Calculations on PdAgTlF6 (No. 102) with r2SCAN yield a shortest Pd–F bond length of 1.93 Å, a shortest Ag–F bond length of 2.42 Å and a shortest Tl–F bond length of 2.56 Å.

Calculations on RhNi2Sc3 (No. 123) with r2SCAN yield a shortest Sc–Ni bond length of 2.73 Å and a shortest Sc–Rh bond length of 2.77 Å.

Calculations on SrAg2MgF6 (P21/c) with r2SCAN yield a shortest Mg–F bond length of 1.97 Å, a shortest Sr–F bond length of 2.38 Å and a shortest Ag–F bond length of 2.40 Å.

With r2SCAN, we obtain for Ag3CuY2 (No. 99) a shortest Y–Ag bond length of 2.87 Å, a shortest Cu–Ag bond length of 2.94 Å, a shortest Ag–Ag distance of 2.96 Å and a shortest Y–Cu bond length of 2.97 Å.

Calculations on ZrGeAs (P4/nmm) with r2SCAN yield a shortest Ge–Ge distance of 2.61 Å and a shortest Zr–As bond length of 2.77 Å.

With r2SCAN, we obtain for Mo4Fe3 (P6/mmm) a shortest Mo–Mo distance of 2.35 Å and a shortest Fe–Fe distance of 2.39 Å.

Calculations on Cs2SrU3S8 (R3m) with r²SCAN+rVV10 yield a shortest U–S bond length of 2.70 Å, a shortest Sr–S bond length of 2.89 Å and a shortest Cs–S bond length of 3.30 Å.

Calculations on MnLiK2O4 (No. 12) with r²SCAN+U yield a shortest Mn–O bond length of 1.69 Å, a shortest Li–O bond length of 1.93 Å and a shortest K–O bond length of 2.64 Å.

With r2SCAN, we obtain for Cr5Te6 (P-31c) a shortest Cr–Te bond length of 2.79 Å.

With r²SCAN+rVV10, we obtain for Sn3RbAs3 (No. 62) a shortest Sn–As bond length of 2.60 Å and a shortest Rb–As bond length of 3.47 Å.

With r2SCAN, we obtain for RuMn2Si (No. 25) a shortest Mn–Mn distance of 2.50 Å and a shortest Ru–Si bond length of 2.53 Å.

With r2SCAN, we obtain for Fe2CaAsP (No. 107) a shortest Fe–P bond length of 2.28 Å, a shortest Fe–As bond length of 2.41 Å and a shortest Ca–P bond length of 3.14 Å.

Calculations on AgCo3Ti8 (No. 123) with r2SCAN yield a shortest Ti–Co bond length of 2.59 Å, a shortest Ti–Ti distance of 2.80 Å and a shortest Ti–Ag bond length of 2.90 Å.

With r²SCAN+rVV10, we obtain for NaAc5S8 (I-4) a shortest Ac–S bond length of 3.00 Å and a shortest Na–S bond length of 3.02 Å.

With r2SCAN, we obtain for Al5Pt3Zr2 (No. 36) a shortest Pt–Al bond length of 2.50 Å, a shortest Zr–Pt bond length of 2.70 Å and a shortest Zr–Al bond length of 2.93 Å.

Calculations on Np3HgK2O12 (No. 12) with r2SCAN yield a shortest Np–O bond length of 1.80 Å, a shortest Hg–O bond length of 2.00 Å and a shortest K–O bond length of 2.82 Å.

Calculations on CsPbPuCl6 (P1) with r²SCAN+rVV10 yield a shortest Pu–Cl bond length of 2.70 Å, a shortest Pb–Cl bond length of 2.82 Å and a shortest Cs–Cl bond length of 3.35 Å.

With r²SCAN+U, we obtain for yttrium cobaltite (No. 62) a shortest Co–O bond length of 1.91 Å and a shortest Y–O bond length of 2.23 Å.

Calculations on Pt3LiB (No. 189) with r2SCAN yield a shortest Pt–B bond length of 2.14 Å and a shortest Li–Li distance of 2.78 Å.

Calculations on TiLuO3Cl (No. 12) with r2SCAN yield a shortest Ti–O bond length of 1.84 Å, a shortest Lu–O bond length of 2.13 Å and a shortest Lu–Cl bond length of 2.75 Å.

Calculations on Ga4AgIr (No. 65) with r2SCAN yield a shortest Ga–Ga distance of 2.46 Å, a shortest Ir–Ga bond length of 2.58 Å and a shortest Ag–Ga bond length of 2.78 Å.

Calculations on RhCuBr6 (No. 12) with r²SCAN+rVV10 yield a shortest Cu–Br bond length of 2.40 Å and a shortest Rh–Br bond length of 2.45 Å.

Calculations on SrNi5 (P6/mmm) with r2SCAN yield a shortest Ni–Ni distance of 2.42 Å and a shortest Sr–Ni bond length of 2.90 Å.

Calculations on palladium(II) selenide (No. 160) with r2SCAN yield a shortest Pd–Se bond length of 2.54 Å.